DFT results

crystal & theory & result \\
\hline
Cu–0.09% Ta with a grain size of 200 nm and Σ5(100) twist grain boundaries & our DFT code (PBE) with saddles & self-diffusion activation energy in the solute-covered boundary 1.18 eV; intragranular solute content X$_{g}$ 0.057 at%; ΔE (segregation) -0.570 eV; log10 hours to failure 4.10 \\
Cu with 0.24% In, 40 nm grains and Σ5(310) boundaries & GGA-PBE & self-diffusion activation energy in the solute-covered boundary 1.08 eV; ΔE (segregation) -0.940 eV \\
40 nm-grained copper with Σ5(310) coincidence site lattice boundaries and an addition of 0.3% antimony & our DFT code (PBE) with saddles & self-diffusion activation energy in the solute-covered boundary 0.933 eV; intragranular solute content X$_{g}$ 0.013 at%; ΔE (segregation) -0.923 eV; log10 hours to failure 2.09 \\
Cu with 0.075% Zr, 200 nm grains and Σ5(310) boundaries & GGA-PBE & self-diffusion activation energy in the solute-covered boundary 1.36 eV; ΔE (segregation) -1.80 eV \\
Al with 0.15% Y, 200 nm grains and Σ5(310) boundaries & PBE saddle and defect formation energies & self-diffusion activation energy in the solute-covered boundary 1.05 eV \\
120 nm-grained copper with Σ5(310) coincidence site lattice boundaries and an addition of 0.105% tin & our DFT code (PBE) with saddles & self-diffusion activation energy in the solute-covered boundary 0.891 eV; intragranular solute content X$_{g}$ 0.012 at%; ΔE (segregation) -0.729 eV; log10 hours to failure 2.24 \\
40 nm-grained copper with Σ5(310) coincidence site lattice boundaries and an addition of 0.3% magnesium & our DFT code (PBE) with saddles & self-diffusion activation energy in the solute-covered boundary 1.24 eV; intragranular solute content X$_{g}$ 0.015 at%; ΔE (segregation) -0.804 eV; log10 hours to failure 5.50 \\
80 nm-grained aluminum with Σ5(310) coincidence site lattice boundaries and an addition of 0.17% yttrium & PBE saddle and defect formation energies & self-diffusion activation energy in the solute-covered boundary 1.05 eV \\
200 nm-grained aluminum with Σ5(310) coincidence site lattice boundaries and an addition of 0.3% yttrium & our DFT code (PBE) with saddles & self-diffusion activation energy in the solute-covered boundary 1.13 eV; ΔE (segregation) -1.39 eV; log10 hours to failure 3.59 \\
Cu–0.12% In with a grain size of 60 nm and Σ5(100) twist grain boundaries & VASP (PBEsol) with Borisov's relation & self-diffusion activation energy in the solute-covered boundary 1.12 eV; intragranular solute content X$_{g}$ 0.010 at%; ΔE (segregation) -0.681 eV; log10 hours to failure 4.23 \\
Cu–0.05% Zr with a grain size of 200 nm and Σ5(100) twist grain boundaries & our DFT code (PBE) with saddles & self-diffusion activation energy in the solute-covered boundary 1.07 eV; intragranular solute content X$_{g}$ 0.014 at%; ΔE (segregation) -0.913 eV; log10 hours to failure 4.22 \\
Cu–0.14% Sn with a grain size of 100 nm and Σ5(100) twist grain boundaries & VASP (PBEsol) with Borisov's relation & self-diffusion activation energy in the solute-covered boundary 1.13 eV; intragranular solute content X$_{g}$ 0.069 at%; ΔE (segregation) -0.719 eV; log10 hours to failure 4.74 \\